Calculated properties

Cd5STeSe3 (Pm) by PBEsol -> enthalpy of mixing ΔH_mix from the Cm end members Cd5STe4 and Cd5SSe4 6.022 meV atom⁻¹